{"compound": "monoclinic V3WSe8", "space_group": "Cm", "method": "HSEsol", "largest spin moment on one atom [μB]": 1.367}
{"compound": "tetragonal TiZrBa2O6", "space_group": "P4mm", "system": "Bi at the Zr position, site fraction 1/4", "method": "rMS-RPBEl", "largest spin moment on one atom [μB]": 0.202}
{"compound": "monoclinic Li3SbNi2O6", "space_group": "C2/m", "system": "(010)-oriented surface, 13.4 Å thick film", "method": "LDA+U", "largest spin moment on one atom [μB]": 1.691}
{"compound": "FrCrSe2", "space_group": "R3m", "system": "(11-20) surface, 5.8 Å film", "method": "r2SCAN+SOC", "largest spin moment on one atom [μB]": 3.388, "largest orbital moment on one atom, in size [μB]": 0.008}